Simulation summary

formula  symmetry  case  method  remark  work function [eV]  lab value
Bi2Cu3  P-3m1, no. 164  free-standing 2D crystal, 1 layer  PBEsol+D3  -  4.46  -
γ′-AlCu3 (100)  -  8.5 Å film  r2SCAN  -  4.85  -
TaC  F-43m  (110) surface, 8.4 Å film  PBEsol  -  4.19  TaC (Fm-3m): work function 3.8 eV
HfN3Zr2 (001)  Immm, no. 71  4.8 Å film  PBEsol  -  3.19  -
Al3CuGd (100)  I4mm, no. 107  4.1 Å film  PBEsol  -  4.23  -
AuNiSn  -  slab model of the (001) surface, about 12 Å thick  LDA  -  4.73  -
CuSn2Zr (100)  P4/nmm, no. 129  8.3 Å film  vdW-DF-C09  -  4.13  -
fluorite-type AuIn2 (110)  -  6.9 Å film  PBE  -  3.99  -
AlNaSi  -  slab model of the (100) surface, about 8 Å thick, with Zn for the outermost Al  r²SCAN+D3(BJ)  -  3.92  -
S2Se2SnTi  Pm, no. 6  free-standing 2D crystal, 2 layers  PBE+rVV10L  doubtful  5.77  -
Fe5Ni2 (100)  C2/m, no. 12  12.2 Å film  PBE  -  4.23  -
L12 Au3Cu (111)  -  9.2 Å film  PBE  -  5.06  -
AlB2-type YB2  P6/mmm  (11-20) surface, 11.5 Å film  LDA+SOC  -  3.19  -
Mg3Lu  -  (111) film, about 10 Å thick, with Y for the outermost Lu  LDA  -  3.65  -
B2 OsZr (110)  -  13.9 Å film  PBE  -  4.26  -
LiZn  -  slab model of the (111) surface, about 11 Å thick, with Cd for the outermost Li  LDA  -  4.26  -